ScZr₂Ag₃Al₃ intermetallic (Amm2) | PET-MAD-S 1.6 (machine-learned potential) (remark: without LO-TO splitting) | highest optical phonon frequency at Γ: 310 cm⁻¹
cesium gallium indium iodide (Cs₂GaInI₆) (P4/mmm) | MACE-MPA-0 (machine-learned potential) (remark: without LO-TO splitting) | highest optical phonon frequency at Γ: 122 cm⁻¹
NbMoIr₂Co₄ intermetallic (Amm2) | DFT-PBEsol (remark: without LO-TO splitting) | highest optical phonon frequency at Γ: 282 cm⁻¹
La₄SbP₂S (P2/m) | hybrid DFT (HSE06) (remark: without LO-TO splitting) | highest optical phonon frequency at Γ: 261 cm⁻¹
VCu₃ intermetallic (Pmmn) | DFT-PBEsol (remark: without LO-TO splitting) | highest optical phonon frequency at Γ: 284 cm⁻¹
bismuth hafnium nitride (BiHf₅N₄) (C2/m) | PET-OMat-S (machine-learned potential) (remark: without LO-TO splitting) | highest optical phonon frequency at Γ: 655 cm⁻¹
IrNi₅ intermetallic (Cmmm) | SevenNet-0 (machine-learned potential) (remark: without LO-TO splitting) | highest optical phonon frequency at Γ: 268 cm⁻¹
AgCuCoSn intermetallic (Pmmm), applied [010]–[100] shear of +4.5% | PET-OMAD-S (machine-learned potential) (remark: without LO-TO splitting) | highest optical phonon frequency at Γ: 233 cm⁻¹
In₂Ga₃As₂Sb₃ (R3m) | PET-MAD-S 1.6 (machine-learned potential) (remark: without LO-TO splitting) | highest optical phonon frequency at Γ: 250 cm⁻¹
tantalum tungsten molybdenum nitride (TaW₄MoN₆) (P-6m2) | PET-MAD-S 1.6 (machine-learned potential) (remark: without LO-TO splitting) | highest optical phonon frequency at Γ: 508 cm⁻¹
TaMo₂Si₃C₆ (P3m1) | MACE-MPA-0 (machine-learned potential) (remark: without LO-TO splitting) | highest optical phonon frequency at Γ: 811 cm⁻¹
strontium yttrium gold sulfide (SrYAuS₃) (C2/m) | DFT-PBEsol (remark: without LO-TO splitting) | highest optical phonon frequency at Γ: 288 cm⁻¹
LaZn₂In intermetallic (Cmcm) | PET-OMat-S (machine-learned potential) (remark: without LO-TO splitting) | highest optical phonon frequency at Γ: 181 cm⁻¹
CrFe₅Ga₂ intermetallic (I4/mmm) | DFT-PBEsol (remark: without LO-TO splitting) | highest optical phonon frequency at Γ: 297 cm⁻¹
Sc2InO (R-3m) | MACE-MPA-0 (machine-learned potential) (remark: without LO-TO splitting) | highest optical phonon frequency at Γ: 318 cm⁻¹
Ca2LiAuIn4 (Amm2) | PET-OMat-S (machine-learned potential) (remark: without LO-TO splitting) | highest optical phonon frequency at Γ: 354 cm⁻¹